α-quartz GeO2, point defect V_O, charge +1, spin 1/2, about C1 symmetry, nucleus: Ge with 3 O at 1.76 to 1.77 Å, with the most spin | DD-PBE0 on HSE06 geometries (remark: this charge is never the stable one) | germanium-73 quadrupole coupling constant (QCC) -8.86 MHz | ∫(ρ↑ − ρ↓) dV over the atom's Voronoi cell 0.629 electrons
alpha-quartz SiO2 (P3_221, #154), Ge_Si–F_O, charge 0, spin 1/2, about C1 symmetry, nucleus: Ge with 3 O at 1.75 to 1.77 Å, part of the defect and with the most spin | DFT-HSE06 | germanium-73 quadrupole coupling constant (QCC) -8.28 MHz | asymmetry of the EFG tensor 0.37 | ∫(ρ↑ − ρ↓) dV over the atom's Voronoi cell 0.540 electrons | PAW-sphere s spin population of the atom 0.201 electrons | local p-channel spin population (PAW-sphere projection) 0.182 electrons | d-projected spin magnetization within the atom's PAW sphere 0.008 electrons